PBE0-D3(BJ)//ωB97X-D3(BJ) gives the gas-phase dissociative electron attachment e⁻ + SeHPh → SePh + H⁻ (remark: not checked against measurements) a thermochemical threshold E<sub>th</sub>(0 K) of 2.36 eV.

ωB97M-V//ωB97X-D3(BJ) gives the gas-phase dissociative ionization e⁻ + MoF5(NCO) → MoF5 + NCO⁺ + 2 e⁻ (remark: not checked against measurements; far from the other functionals) a thermochemical threshold E<sub>th</sub>(0 K) of 13.85 eV.

rev-vdW-DF2 predicts that the dissociation of adsorbed Ta(CO)<sub>4</sub> to adsorbed Ta(CO)<sub>3</sub> and CO on N-terminated ε-TaN(10-11) (remark: this method missed its lab check) has a barrier height from the adsorbed reactant to the transition state of 0.35 eV.

ωB97M-V//r2SCAN+rVV10 predicts that the reaction Al* + F* + H(Me2amd)(g) → Al(Me2amd)* + HF(g) (Me2amd = N,N'-dimethylacetamidinate) at a top Al atom (originally bonded to 5 F) on amorphous form of AlF<sub>3</sub> (1.39 nm² supercell) (remark: not checked against measurements; one site of one small amorphous model) has a ΔE of ligand uptake of -0.03 eV.

LAK on r2SCAN geometries predicts that a Ga atom (bonded to 4 O; 2.82 Å from the defect) at an O vacancy holding two H (charge +2; as one H on metal and a hydroxyl; the missing O was bonded to 2 In and 2 Ga; nearest metals Ga at 1.8 Å, Ga at 2.2 Å, In at 2.4 Å, In at 2.5 Å and Zn at 3.5 Å) in amorphous In-Ga-Zn oxide (In:Ga:Zn = 4:2:3) (remark: such values missed their lab check; a learned potential made the glass; the sign means little, as η is near 1) has a C_Q(⁷¹Ga) of 8.2 MHz.

hybrid DFT (HSE06) predicts that a B interstitial (B<sub>i</sub>) in Al<sub>7</sub>GaN<sub>8</sub> in #8 (alloy with ordered site occupancies) has a d<sub>min</sub>(B–N), q = +3 of 1.48 Å, a d<sub>min</sub>(B–N), q = +2 of 1.58 Å, a d<sub>min</sub>(B–N), q = +1 of 1.66 Å, a d<sub>min</sub>(B–N), q = 0 of 1.33 Å and a d<sub>min</sub>(B–N), q = -1 of 1.39 Å.

rev-vdW-DF2 gives an adlayer of atomic C on Ni/Si-terminated NiSi(111) (1.16 nm² cell) (remark: not checked against measurements; the surface itself rearranges; at best metastable in rev-vdW-DF2; lies above a mixture of thinner and denser layers in rev-vdW-DF2) an adsorbate formation energy averaged over the layer, 12.1 nm⁻², with chemical potentials set by CH<sub>4</sub>(g) and H<sub>2</sub>(g) of 2.38 eV.

ωB97M-V//ωB97X-D3(BJ) predicts that O atom loss from gaseous VOCl to form VCl (remark: not checked against measurements; unsure, as CCSD(T) disagrees) has a D_0 of 6.31 eV.